c-BN, (V_N–O_N) defect complex, charge +1, spin 1/2, about Cs symmetry, nucleus: B with 4 N at 1.54 to 1.57 Å, 2.3 Å from the atom with the most spin, mean of 2 alike by DD-PBE0 on HSE06 geometries (remark: this charge is never the stable one) => isotropic ¹¹B hyperfine coupling a 16.2 MHz, axial ¹¹B hyperfine coupling b (A∥ = a + 2b) 0.96 MHz, quadrupole coupling eQVzz/h of ¹¹B 0.21 MHz, net spin on the atom (in its Voronoi cell) 0.011 electrons